[HSE06 on r²SCAN geometries] an extra Mn atom in organosilicate glass (SiCOH) with one methyl group to each Si, charge 0, mean over cells (remark: not checked against measurements; the glass is a bond-switching model; an electronic state is unsure): diffusion barrier for 10 Å of travel starting at the global-minimum site = 2.59 eV
[DFT-HSE06] rutile O2Sn, interstitial vanadium diffusion, path: the lowest for long-range travel along one line, charge +3 (remark: not checked against measurements): migration energy = 0.78 eV, volume of migration, defined as +∂Em/∂p = 2.7 Å3
[r²SCAN+rVV10] initially bare Au(111), after adsorbing 4.6 Cl per nm², 0.87 nm² cell: mean Bader charge before modification of surface Au bonded to 1 Cl of the added atoms = -0.03 e, avg. Bader partial charge, surface Au carrying 1 added Cl, after modification = 0.10 e, starting mean length of the surviving Au–Au back bonds at surface Au to which 1 added Cl will be bonded = 2.907 Å, post-modification average Au–Au back-bond distance (unbroken bonds) at surface Au sites with 1 added Cl = 2.897 Å
[DFT-r2SCAN] Mo [Im-3m], ordered alloy formed by replacing 1 out of every 16 Mo atoms with Cr, neutral Mo15Cr supercell, space group Pm-3m, uniaxial tension along [100], transverse stresses relaxed (remark: run without spin, though a magnetic state lies lower at the highest stress): transverse strain perpendicular to the loading direction and to [010] at 1% tensile strain = -0.2 %, transverse strain perpendicular to the loading direction and to [010] at 2.5% tensile strain = -0.6 %, transverse strain perpendicular to the loading direction and to [010] at 5% tensile strain = -1.2 %, transverse strain perpendicular to the loading direction and to [010] at 7.5% tensile strain = -1.8 %, transverse strain perpendicular to the loading direction and to [010] at 10% tensile strain = -2.4 %, transverse strain perpendicular to the loading direction and to [010] at 11.2% tensile strain = -2.9 %
[DFT-r2SCAN] OZn [P63mc], hexagonal wurtzite, uniaxial [0001] tension superimposed on a constant hydrostatic tensile preload of 2 GPa, other stresses relaxed, stress and strain zeroed after preloading: d(Zn–O) of the most stretched bond at tensile strain ε = 0% = 1.991 Å, d(Zn–O) of the most stretched bond at tensile strain ε = 1% = 1.993 Å, d(Zn–O) of the most stretched bond at tensile strain ε = 2.5% = 2.000 Å, d(Zn–O) of the most stretched bond at tensile strain ε = 5% = 2.013 Å, d(Zn–O) of the most stretched bond at tensile strain ε = 7.5% = 2.033 Å, d(Zn–O) of the most stretched bond at tensile strain ε = 10% = 2.061 Å
[harmonic transition-state theory on r²SCAN+rVV10//rev-vdW-DF2] reaction Mo(NH3)Cp2* → Mo(NH2)Cp2* + H* on Mo/N-terminated β-Mo2N(001) (remark: the same calculation in rev-vdW-DF2 missed its lab check on barriers; an adsorbate's ring lies on the surface, and has nearly left its metal): log10 of the forward rate constant in s⁻¹ at 200 °C = 5.3, log10 of the forward rate constant in s⁻¹ at 300 °C = 6.5, log10 of the forward rate constant in s⁻¹ at 400 °C = 7.3, log10 of the reverse rate coefficient in s⁻¹ per surface site at 300 °C, for unit coverages of the reacting species = 1.1
[BEEF-vdW + harmonic transition-state theory on rescaled rev-vdW-DF2 geometries and vibrations] C diffusion into the Al-terminated Al3Ti(110) surface, from the most stable adsorbed state of C to its most stable absorbed state at depth ≤ 2.15 Å, at 1.4 atoms/nm² (remark: not checked against measurements): log₁₀(k/s⁻¹) at 200 °C = 7.4, log₁₀(k/s⁻¹) at 300 °C = 8.4, log₁₀(k/s⁻¹) at 400 °C = 9.1
[DFT-r2SCAN] Al2Ti [Cmmm], complex of an interstitial carbon atom and a titanium monovacancy, with lattice parameters ordered a < b (remark: not checked against measurements): ΔEf relative to the most stable C site (Al-rich limit set by E_f = 0 for a native defect) = 0.51 eV, ΔEf relative to the most stable C site (Ti-rich limit set by E_f = 0 for a native defect) = 2.05 eV, E_f − E_f,min for C sites at mid-range chemical potentials = 1.28 eV
[DFT-r2SCAN] monoclinic HfO2 [P21/c], N on O's site next to a vacancy of O, on the O site with 4 Hf neighbours at a mean 2.20 Å and the O site with 4 Hf neighbours at a mean 2.20 Å, net spin 0 μB at charge -1 and 1 μB at charge -2, in a metastable form at charge -2 (remark: the pair isn't bound at some charges; one charge would lose its carrier to a band; such barriers missed their lab check, and real ones can be far lower): height of the crossing point above the initial-state minimum in the configuration coordinate diagram, electron capture at q = -1 = 0.27 eV
[DFT-HSE06] V_O in a-Ga-Sn-O (Ga:Sn = 1:1), EF − E_CBM = 0, Δμ = 0 with respect to ½O2 (remark: a learned potential made the glass; not checked against measurements): standard deviation of the formation energy over sites, charge state +2 = 0.86 eV
[r²SCAN on HSE06 geometries] beta-Ga2O3, complex of an aluminum substitutional on gallium and a zinc substitutional on gallium, charge 0, spin 1/2, on the Ga site with 4 O at a mean 1.84 Å and the Ga site with 6 O at a mean 2.00 Å, about C1 symmetry, nucleus: Ga with 4 O at 1.83 to 1.87 Å, 3.26 Å from the atom with the most spin: ⁶⁹Ga quadrupole coupling constant = 19.0 MHz, Voronoi spin population of the atom = -0.002 electrons
[rev-vdW-DF2 on r²SCAN+rVV10 geometries] amorphous SiOₓ with x = 1.75 (modelled as Si40O70), reaction Si-O + H2 → Si-H + H-O of one molecule with one Si-O bond, at one 1.63 Å bond picked as typical, with the attacked Si bonded to 3 O and 1 Si, and the leaving O to 2 Si at an angle of 144° to the bond (remark: barely checked against measurements; the glass is a bond-switching model; probably about 0.2 eV too low, to judge by coupled cluster on molecules): ETS (vs. free gas + empty glass) = 2.83 eV, reaction barrier measured from the molecule's most stable state beside the bond = 2.98 eV
[RPBE on r²SCAN geometries] AlRu [Pm-3m], vacancy-mediated palladium diffusion, begun from Pd on an Al site and an Al vacancy, lowest pair configuration with Pd relocated to an Ru site (remark: not checked against measurements; a structure wasn't relaxed in its final electronic state; a lower, disordered structure isn't counted; an upper bound; activation energies built on it missed their lab check): Em (3D) = 2.97 eV, E_saddle,max (solute hops) − E_min (solute–vacancy pair) = 1.01 eV
[ωB97M-V/SMD//B3LYP-D4 with no outer waters] the aqueous conversion of [Pb(SO4)2(H2O)3]²⁻ (roughly square pyramidal, singlet, ligand bound by 2 sulfuryl O) to [Pb(SO4)2(H2O)2]²⁻ (seesaw, singlet, ligand bound by 2 sulfuryl O), balanced by liquid water; ligand, in any protonation state: sulfate (remark: not checked against measurements): Gibbs energy change under standard-state conditions at 25 °C = -14.9 kJ mol⁻¹
[HSE06 on r²SCAN geometries] Si [Fd-3m], Si-site O impurity at the 90-degree Shockley partial dislocation, Burgers vector 1/6⟨112⟩, line along ⟨110⟩, glide plane (111), core structure: glide set, with the double-period reconstruction, one defect per 15.4 Å of line (remark: not checked against measurements): equilibrium charge state q at the dislocation core for EF = E_VBM + Eg/2 = 0.00 e, stable q (bulk site, EF − EV = Eg/2) = 0.00 e, (0/-1) transition level above the bulk valence band maximum for the defect in bulk material = 0.81 eV
[optB88-vdW//rev-vdW-DF2] WBr5 adsorbed on the silicon-terminated (112) face of tetragonal WSi2 already covered with 6.4 chlorine atoms per square nanometer, surface cell area 1.24 nm² (remark: the layer has a lower arrangement that the search missed; may include a further rebuilding of the surface; a rough estimate, and no saddle): E_pen through the adlayer (relative to the gas phase) = 0.09 eV